formula; space group; case; method; remark; result
bare GaAs(110); -; neutral Sb atom on As's site, lateral cell area of 1.35 nm²; rev-vdW-DF2//r2SCAN+rVV10; r2SCAN+rVV10 missed its lab check; "energy change on moving the atom from the sixth layer to the top layer -0.39 eV; segregation energy from the sixth atomic layer to the second atomic layer, negative if favourable -0.08 eV; E(layer 3) − E(layer 6) -0.08 eV; segregation energy from the sixth to the fourth atomic layer, negative if favourable -0.01 eV"
Si(111) terminated with one H per outermost Si atom; -; etch step (*Si)GeH(OH)2 → *SiH + Ge(OH)2(g) (Ge(OH)2 leaving), A = 1.15 nm² per surface cell; transition-state theory on HSE06-D3(BJ)//r2SCAN+rVV10; r2SCAN+rVV10 missed its lab check on barriers; "log10 of the rate constant for crossing the barrier (in s⁻¹) at 25 °C -16.5; log10 of the rate constant for crossing the barrier (in s⁻¹) at 250 °C -3.9; log10 of the rate constant for crossing the barrier (in s⁻¹) at 600 °C 2.8"
O-vacancy defect in an a-In-Ga-O film composition of In:Ga = 1:5 (atomic); -; model 7 (180 atoms/cell); r2SCAN meta-GGA; "a learned potential made the glass; not checked against measurements"; "arithmetic mean of the locally relaxed energies at all O sites, relative to the lowest-energy form found, at charge +2 1.64 eV; SD of the energy distribution over all O sites, charge +2, each site only locally relaxed 0.80 eV"
Si–N bond cleavage by aqueous H₂PO₄⁻ in the silicon nitride cluster model Si(NH₂)₂F-NHSiH₃; -; 3 additional explicit water molecules, 1 M etchant, associative mechanism; PBE0-D3(BJ)/SMD//B3LYP-D4; "this method missed its lab check; probably overstates the barrier, as another protonated group would leave first; rough, as its top isn't a saddle; ωB97M-V's Si-N barriers are far below those from measured etch rates"; "free energy of activation ΔG_act (25 °C, max. rise from reactants or any prior minimum) 50.3 kJ/mol; per-bond log10 TST rate (rate in s⁻¹) for 1 M etchant at T = 25 °C 4.0"
Ru(0001), with a quarter layer of O in hcp hollows (2×2); -; "F atom (bonded to Ru of the surface; one of 3 alike) of reacted ClF3 (split into Cl (on Ru) and 3 × F (on Ru)), coverage 0.99 per nm²"; PBEsol ΔSCF on r2SCAN+rVV10 geometries; "not checked against measurements; other products may be lower"; F 1s core-electron binding energy (CEBE) shift, with the work function of the surface without adsorbate added, vs. the mean CEBE of the inequivalent F atoms attached to Cl in an isolated ClF₃ molecule -5.69 eV
α-quartz SiO2; P3221; B on Si's site next to Ge on Si's site, charge +1, spin 1, about C1 symmetry, nucleus: O with 1 B at 1.46 Å and 1 Si at 1.69 Å, with the most spin; DD-PBE0 on HSE06 geometries; HSE06, which gave the structure, may spread the hole too far; "¹⁷O hyperfine coupling (Axx + Ayy + Azz)/3 -29.7 MHz; ¹⁷O dipolar hyperfine coupling T (A∥ = a_iso + 2T) -54.7 MHz; CQ(¹⁷O) 11.2 MHz; N↑ − N↓ in the atom's Voronoi cell 0.678 electrons"
gaseous InH2; -; name: indium dihydride; ωB97M-V//ωB97X-D3(BJ); -; "E(cation, optimized) − E(cation, neutral geometry) -1.03 eV; energy change on structural relaxation of the anion after vertical electron attachment -0.41 eV"
cubic yttrium oxide; -; F-for-O substitution (F_O); HSE06 hybrid DFT; "a lower state may be missing; the host's gap may be too narrow; this method missed its lab check"; "charge-state transition level (1+/0) referenced to the VBM 5.06 eV; charge-state transition level (1+/0) under the CBM 0.60 eV"
bare Cu(111); -; N atom (bonded to O, and to 3 Cu of the surface) of intact adsorbed NO, coverage 1.14 per nm²; r2SCAN+rVV10; -; "bonded N–O distance 1.20 Å; min. N-Cu bond length (to surface) 1.97 Å; longest N–Cu(surf) bond length 1.98 Å; Δz above the uppermost heavy atom of the adsorbate-free surface 1.4 Å"
Ba₅Ga₅Pb; P6̄m2, hexagonal; structure optimized with r2SCAN; LAK + Boltzmann transport with a constant mean free path; "the same calculation in r2SCAN missed its lab check; may not be converged"; "apparent charge-carrier density from the modulus of the mean Hall constant at 295 K 0.722 ×10²² cm⁻³; Hall mobility μH at 295 K per nanometer of mean free path 2.32 cm²/(V s)"
phosphosilicate glass (PSG) with P:Si = 1:8 (Si₃₂P₄O₇₄ model); -; one CO2 molecule, bottleneck of one cell, ring = 7 Si + 1 P + 8 O, d(bottleneck center–nearest atom) = 2.04 Å in the unperturbed host, guest–host d_min = 2.48 Å for C···O; r2SCAN+rVV10; "not checked against measurements; the glass is a bond-switching model"; "permeation barrier (highest point on the lowest-barrier path through the glass, relative to the free gas) 0.96 eV; migration barrier from the lowest-energy site to the highest saddle point on the most favorable path through the glass 1.41 eV; ZPE correction to the activation energy of permeation 0.05 eV"
Zr₅ZnSb₃; P6₃/mcm, hexagonal; structure optimized with r2SCAN; r2SCAN with spin–orbit coupling; -; "ρλ along the a axis at constant λ 31.8 ×10⁻¹⁶ Ω m²; ρ₀λ product along c (constant mean free path approximation) 26.0 ×10⁻¹⁶ Ω m²; ρ0λ from the directionally averaged conductivity in the constant-mean-free-path approximation 29.6 ×10⁻¹⁶ Ω m²"
Sn_In with added H near the a-HfO₂/a-In₂O₃ interface; -; at a depth of 6.6 Å in amorphous In₂O₃ from interface 1; r2SCAN meta-GGA; "one site in one model; not checked against measurements"; "hydrogen binding energy (positive when bound, relative to the free atom) for EF at the top of the valence band of amorphous In₂O₃ 5.13 eV; detachment energy of hydrogen as a free atom when the Fermi level lies at midgap of amorphous In₂O₃ 4.57 eV; E_bind of H (isolated-atom reference, positive = stable against loss of the atom), EF at the amorphous In₂O₃ CBM 4.00 eV"
amorphous InGaZnO4; -; "O atom (bonded to 1 In, 1 Ga and 2 Zn; 2.76 Å from the defect) at an O vacancy (charge 0; the missing O was bonded to 1 In, 1 Ga and 2 Zn; nearest metals In at 1.7 Å, Zn at 1.9 Å, Zn at 2.1 Å, Ga at 2.6 Å and In at 3.3 Å)"; r2SCAN meta-GGA; "not checked against measurements; a learned potential made the glass; with the core hole its sign may differ"; "initial-state O 1s core-level binding energy shift relative to the O average in the defect-free film 0.20 eV; ΔEB(O 1s, initial state) with respect to the same site in the defect-free cell 0.07 eV"
Si–C bond-breaking reaction of Si(OH)₃-CH₂SiH₃ (a cluster modeling SiC or SiCO) with F⁻ in water; -; 1 further explicit water, etchant at 1 mol/L, associative path; r2SCAN-D4/SMD//B3LYP-D4; "this method missed its lab check; with so few waters the separated reactants lie too high, so the etchant seems too reactive"; "relative Gibbs energy of the pre-reactive complex (25 °C, separated reactants as zero) -20.5 kJ/mol; ΔG of TS1 for Si-F bond formation at 25 °C with respect to the separate reactants 8.9 kJ/mol; Gibbs free energy of the intermediate (adduct) relative to the separated reactants at 25 °C -0.5 kJ/mol; Gibbs free energy of TS2 (Si–C bond cleavage with H transfer) relative to the separated reactants at 25 °C 82.6 kJ/mol; product-complex free energy at 25 °C, referenced to the free reactants -88.2 kJ/mol"
GaN in the rock-salt (B1) structure with O replacing 12.5% of the anions and 4.17% of the cation sites left vacant for charge compensation; -; Ga₄₆N₄₂O₆ cell at its equilibrium lattice parameters; HSE06 on r2SCAN+rVV10 geometries; this method missed its lab check; theoretical band-gap energy (counting any defect levels) 2.49 eV
bare molybdenum(110); -; "reaction [C5H4N]* + Mo(NtBu)2(NMe2)2 → NMe2* + [C5H4N]Mo(NtBu)2(NMe2)* (Mo(NtBu)2(NMe2)2 = bis(tert-butylimido)bis(dimethylamido)molybdenum) at a full inhibitor layer of pyridine (bound by pyridine → C5H4N* + ½ H2; 4.6 per nm²), less one molecule per cell,, slab cell with a surface area of 1.54 nm²"; rev-vdW-DF2//r2SCAN+rVV10; "not checked against measurements; from a constrained structure, not a true saddle"; saddle-point energy relative to the isolated reactants 1.30 eV
SiClCH₃* dissociation into CH₃* and SiCl* on Ir(111); -; -; harmonic transition-state theory on r2SCAN+rVV10//rev-vdW-DF2; the same calculation in rev-vdW-DF2 missed its lab check on barriers; "200 °C forward rate constant, log10(k/s⁻¹) 6.3; 300 °C forward rate constant, log10(k/s⁻¹) 7.3; 400 °C forward rate constant, log10(k/s⁻¹) 8.1; base-10 logarithm of the per-site reverse rate constant in s⁻¹ at 300 °C and unit coverages 6.4"
Si0.5Ge0.5(100)-(2×1), with one Cl on each dimer atom; -; etch step (*Ge)(*GeCl)(*Si)SiCl + Cl2(g) → (*GeCl)(*Si)SiCl2 + *GeCl (Cl2 breaking the Si-Ge back bond), 1.22 nm² cell; HSE06-D3(BJ)//r2SCAN+rVV10; "not checked against measurements; one random arrangement of the alloy"; "initial-state adsorption energy E_ads (negative values indicate binding) -0.21 eV; energy of the product relative to the separated reactants -1.41 eV"
reactant complex of the gas-phase reaction Hf(CH3O)3Cp + SiH3NHSiH3 → Hf(N(SiH3)2)(CH3O)2Cp + CH3OH; -; "singlet; second reactant: a molecular model of an imide bridge; surface modeled: silicon nitride"; ωB97X-D3(BJ); -; "Hf–O separation for the bond that undergoes scission in the reaction 1.98 Å; Mayer bond order (MBO) of the Hf–O bond cleaved during the reaction 0.96; H–N separation for the bond that undergoes scission in the reaction 1.02 Å; Mayer bond order (MBO) of the H–N bond cleaved during the reaction 0.90; Hf-N bond distance (bond that forms during the reaction) 2.41 Å; Mayer bond order for the hafnium–nitrogen bond established in the course of the reaction 0.30"
aqueous conversion of [La(C3H2O4)(H2O)8]⁺ (capped square antiprismatic, singlet, ligand bound by 1 carboxyl O) to [La(C3H2O4)(H2O)6]⁺ (square antiprismatic, singlet, ligand bound by 2 carboxyl O); -; "balanced by liquid water; ligand, in any protonation state: malonate"; LC-ωPBE-D3(BJ)/SMD//B3LYP-D4 with no outer waters; not checked against measurements; standard Gibbs energy difference (products − reactants) at 25 °C -17.7 kJ/mol
isolated neutral O–Cs atom pair; -; lowest-energy electronic state found; scalar-relativistic r2SCAN; -; "energy of the highest occupied orbital at an internuclear distance of 0.2 Å -2.71 eV; energy of the highest occupied orbital at an internuclear distance of 0.25 Å -2.99 eV; energy of the highest occupied orbital at an internuclear distance of 0.3 Å -3.43 eV; energy of the highest occupied orbital at an internuclear distance of 0.35 Å -1.15 eV; energy of the highest occupied orbital at an internuclear distance of 0.4 Å -2.34 eV; energy of the highest occupied orbital at an internuclear distance of 0.45 Å -2.49 eV"
thermal ALD of NiSi on Ni/Si-terminated NiSi(111) from Ni(CH2CHCH2)Cp, then SiH3CH3; -; doses: 10 Pa for 2 s then 100 Pa for 10 s, with 5 s purges; a mean-field microkinetic model on optB88-vdW//rev-vdW-DF2 (worse than guessing on published processes); "this model missed its lab check; the model has no sink for the precursor's carbon, so any that stays limits growth; no growth of NiSi, with solid C favoured; that may be false, as this functional puts deposition too far uphill; not yet steady"; "net growth per cycle of nickel at a deposition temperature of 100 °C 0.00 atoms/nm²; net growth per cycle of silicon at a deposition temperature of 100 °C 0.00 atoms/nm²; net growth per cycle of nickel at a deposition temperature of 200 °C 0.0084 atoms/nm²; net growth per cycle of silicon at a deposition temperature of 200 °C 0.00 atoms/nm²; net growth per cycle of nickel at a deposition temperature of 300 °C 0.018 atoms/nm²; net growth per cycle of silicon at a deposition temperature of 300 °C 0.017 atoms/nm²"
Rh self-adatom on Rh(111) in the presence of 0.25 ML Cl; -; -; DFT (PBEsol); "not checked against measurements; the added element's arrangement is assumed"; surface migration energy by the hopping mechanism, easiest direction 0.456 eV